DFT (r2SCAN) run on tetragonal SrZn2Sn2 [#139] finished: width of the hyperbolic region = 0.49 eV, average interband ε₂ between 800 and 2500 nm = 24
DFT (r2SCAN) run on tetragonal Y2O2Te [#139] finished: basal-plane hole effective mass = 0.32 mₑ, hole eff. mass (c direction) = 6.6 mₑ
DFT (r2SCAN) run on triclinic K7Cu3O8 [#2] finished: per-atom electron population of the occupied K(3p) states = 5.9, K 3p-band center vs. VBM (occupied states) = -12.83 eV, per-atom electron population of the occupied Cu(3d) states = 9.0, Cu 3d-band center vs. VBM (occupied states) = -3.07 eV, per-atom electron population of the occupied O(2p) states = 5.1, O 2p-band center vs. VBM (occupied states) = -1.87 eV
DFT (r2SCAN) run on delta′-SrSiO3 finished: n-type DOS effective mass = 0.44 mₑ, effective conduction band density of states (300 K) = 7.3e+18 cm⁻³, energy offset of the second conduction band from the first = 1.01 eV, mh* = 9.4 mₑ, density-of-states mass md* for holes = 11 mₑ, Nv at 300 K = 9.1e+20 cm⁻³